compound & space group & system & theory & remark & surface energy γ [J/m^2] \\
\hline
LaAgAl$_{2}$(100) surface & Cmcm & - & r²SCAN & - & 1.2 \\
Ta4MoFe & Cmmm & (131) surface & r²SCAN & - & 2.8 \\
ZnRuO$_{4}$(11-1) surface & P2/c & - & r²SCAN & - & 0.7 \\
RbPt$_{4}$Ga$_{4}$(100) surface & I4/m & - & r²SCAN & - & 0.6 \\
Ta$_{4}$Ru(110) surface & I4/m & - & r²SCAN+rVV10 & - & 3.2 \\
PtB(10-17) surface & R-3m & - & GGA-PBEsol & - & 2.1 \\
cubic Pd3 S4 Sm1(211) & Pm$\bar{3}$n & - & r²SCAN & - & 0.8 \\
Y8CoNi8Bi7 & F-43m & (110) surface & r²SCAN & - & 1.3 \\
ordered Mg$_{0.125}$Zn$_{0.875}$SnAs$_{2}$(112) surface & I-4 & - & r²SCAN & may be polar & 0.8 \\
HfNiAl(0001) surface & P-62m & no spin & r²SCAN & - & 2.3 \\
Sc3TiO6 & R-3 & (10-11) surface & r²SCAN+rVV10 & may be polar & 1.7 \\
Pd$_{3}$S$_{4}$(100) surface & Fd-3m & - & RPBE & - & 0.4 \\